DFT results

r2SCAN+rVV10 predicts that CsK3Se2 (#26) has a mean Bader charge (Cs) of 0.72 e, a mean Bader charge (K) of 0.77 e and a mean Bader charge (Se) of -1.52 e.
DFT-r2SCAN gives Sc4Ag3In (#166) a mean Bader charge (Sc) of 1.51 e, a mean Bader charge (Ag) of -1.55 e and a mean Bader charge (In) of -1.39 e.
r2SCAN+rVV10 gives Ba6CuN2 (C2/m) a mean Bader charge (Ba) of 0.85 e, a mean Bader charge (Cu) of -1.40 e and a mean Bader charge (N) of -1.86 e.
DFT-r2SCAN gives Hf4AlSi4 (#12) a mean Bader charge (Hf) of 1.36 e, a mean Bader charge (Al) of 1.25 e and a mean Bader charge (Si) of -1.68 e.
r2SCAN+rVV10 gives C6H2Cl4InN2S4 (Cmcm) a mean Bader charge (In) of 1.77 e, a mean Bader charge (C) of -0.10 e, a mean Bader charge (N) of -1.40 e, a mean Bader charge (H) of 0.15 e, a mean Bader charge (S) of 0.97 e and a mean Bader charge (Cl) of -0.64 e.
r2SCAN+rVV10 gives C10H14N8O2 (#2) a mean Bader charge (C) of 0.70 e, a mean Bader charge (H) of 0.36 e, a mean Bader charge (O) of -1.25 e and a mean Bader charge (N) of -1.19 e.
DFT-r2SCAN gives Mn3Fe3Si2 (#160) a mean Bader charge (Mn) of 0.31 e, a mean Bader charge (Fe) of 0.03 e and a mean Bader charge (Si) of -0.51 e.
DFT-r2SCAN gives Sr2YPaN4 (#10) a mean Bader charge (Sr) of 1.43 e, a mean Bader charge (Y) of 2.00 e, a mean Bader charge (Pa) of 2.47 e and a mean Bader charge (N) of -1.83 e.